{"compound": "InAlP2:Si (P-4m2, 12.5% of In sites, [Si] = 1.4×10²¹ cm⁻³)", "system": "long-range-ordered alloy, regularly spaced neutral dopants, constrained to the pristine r2SCAN cell, no SO coupling", "method": "HSE06 on r2SCAN geometries", "remark": "not checked against measurements", "energy of the conduction-band valley at fractional position 0.21 along the Γ→Z line relative to the conduction-band minimum, undoped host [eV]": 0.135, "doping-induced change in the energy of the conduction valley at 0.21 of the way along Γ→Z relative to the CBM [eV]": -0.001, "separation of the R conduction valley above the conduction band edge in the pristine host [eV]": 0.323, "doping-induced change in the R conduction-valley energy relative to the CBM [eV]": -0.090}